HSE06-D3(BJ)//r2SCAN+rVV10 predicts that the reaction Ru(PhEt)(Et-chd·H)* + H2 → Ru(Et-chd·H)(H2)* + PhEt (with further changes of bonds) on amorphous HfO2 with 6.7 OH per nm², carrying the product of O-H* + Ru(PhEt)(Et-chd) → O-Ru(PhEt)(Et-chd·H)* (1.19 nm² cell) (remark: not checked against measurements; one patch of a glass that a learned potential made; other bonds change too; the precursor's own reaction is doubtful) has a reaction energy before product desorption, relative to the separated reactants of -0.29 eV, a reaction energy to the fully separated products, referenced to the separated reactants of 0.01 eV and an energy cost of desorbing the volatile by-product of 0.30 eV.
optB88-vdW//r2SCAN+rVV10 predicts that Mo(CO)6 adsorbed on a full inhibitor layer of pyrrole (bound by pyrrole → C4H4N* + ½ H2; 3.9 per nm²) on bare (100) face of TiN (surface cell area 1.78 nm²) (remark: not checked against measurements; the inhibitors move aside, over an unknown barrier) has a molecular adsorption energy (negative if bound) of -0.71 eV.